crystal; space group; system; method; remark; result; experimental value
monoclinic C4H4Cl2HgN2O; P21/c; at 3 GPa; SCAN+rVV10; doubtful; harmonic average of the effective mass of holes over crystal directions 6.873 m_0; -
tetragonal CdPbF4; P4/mmm; -; optPBE-vdW; -; harmonic average of the effective mass of holes over crystal directions 2.410 m_0; -
monoclinic C7H4Cl2O; P21; +3% biaxial strain in the (001) plane; rVV10; -; "harmonic average of the effective mass of holes over crystal directions 2.909 m_0; ΔE vs. the undeformed cell 1.222 meV per atom; half-trace of the in-plane stress tensor (compression negative) 0.477 GPa"; -
tetragonal InCd2LiSe4; I-42m; +3% biaxial strain in the (001) plane; DFT (r2SCAN); -; "harmonic average of the effective mass of holes over crystal directions 0.408 m_0; ΔE vs. the undeformed cell 5.352 meV per atom; half-trace of the in-plane stress tensor (compression negative) 1.019 GPa"; -
monoclinic Tl2Li2SiS6; Cc; -; DFT (r2SCAN); -; harmonic average of the effective mass of holes over crystal directions 1.127 m_0; -
Sc2GeSe4; Fd-3m; -; GAM; -; "harmonic average of the effective mass of holes over crystal directions 0.453 m_0; G_VRH 10.52 GPa; E_VRH 29.30 GPa; C11 61.48 GPa; C12 37.39 GPa"; -
triclinic Pb2ZnMg3S4Se2; P1; on the lattice of Mg3ZnCd2S4Se2; DFT-PBEsol; -; harmonic average of the effective mass of holes over crystal directions 0.899 m_0; -
wurtzite zinc telluride; -; +2% uniaxial strain along [11-20], other dimensions held; DFT (LDA); -; "harmonic average of the effective mass of holes over crystal directions 0.232 m_0; ΔE vs. the undeformed cell 2.876 meV per atom; axial stress under uniaxial loading (tensile positive) 1.623 GPa"; unstrained ZnTe (zinc blende, F-43m): hole mass = 0.6 m_e (single value)
Tl2CaPbBr6; Fm-3m; -; DFT (r2SCAN); -; harmonic average of the effective mass of holes over crystal directions 1.042 m_0; -
tetragonal Co2Nb2SiGe; P-4m2; -; DFT (r2SCAN); doubtful; harmonic average of the effective mass of holes over crystal directions 0.573 m_0; -
rhombohedral HfTeHI; R3m; +6.75% shear strain between [1-100] and [0001]; r2SCAN+D3(BJ); -; "harmonic average of the effective mass of holes over crystal directions 0.585 m_0; ΔE vs. the undeformed cell 3.944 meV per atom; τ 0.889 GPa"; -
rhombohedral BeCd4S5; R3m; -; DFT-PBEsol; -; harmonic average of the effective mass of holes over crystal directions 0.361 m_0; -
monoclinic C4H6; C2/m; -2.25% biaxial strain in the (001) plane; HISS; doubtful; harmonic average of the effective mass of holes over crystal directions 1.155 m_0; -
orthorhombic C8O4Te2; Pca21; -; TASK; -; harmonic average of the effective mass of holes over crystal directions 2.190 m_0; -
tetragonal Sn2CaPbO6; P4/mmm; -; AM05; doubtful; harmonic average of the effective mass of holes over crystal directions 1.436 m_0; -
tetragonal silicon ditelluride; I4/mcm; -; PBEsol+D3(BJ)+SOC; doubtful: the gap is so narrow that the bands may be inverted; harmonic average of the effective mass of holes over crystal directions 1.452 m_0; -